DFT results

Compound & Case & Functional & Remark & Result \\
\hline
amorphous In-Zn oxide (In:Zn = 2:1) & O atom (bonded to 3 In and 1 Zn at 2.08 to 2.27 Å), defect-free, quenched sample 5 & HSE06 on r2SCAN geometries & such values missed their lab check; a learned potential made the glass & ¹⁷O NMR quadrupolar coupling parameter C_Q 1.94 MHz \\
amorphous In-Ga oxide (In:Ga = 2:1) & O atom (bonded to 2 In and 2 Ga at 1.94 to 2.38 Å), defect-free, quenched sample 6 & r2SCAN & such values missed their lab check; a learned potential made the glass & ¹⁷O NMR quadrupolar coupling parameter C_Q 3.42 MHz; quadrupolar asymmetry parameter η_Q 0.71 \\
Ga-Zn-O in the amorphous phase (Ga:Zn at. ratio 5:1) & O atom (bonded to 2 Ga and 1 Zn; 3.25 Å from the defect) at an O vacancy (charge +2; the missing O was bonded to 3 Ga; nearest metals Ga at 2.2 Å, Ga at 2.3 Å, Ga at 2.4 Å, Ga at 2.9 Å and Ga at 3.3 Å) & HSE06 on r2SCAN geometries & such values missed their lab check; a learned potential made the glass & ¹⁷O NMR quadrupolar coupling parameter C_Q 5.51 MHz \\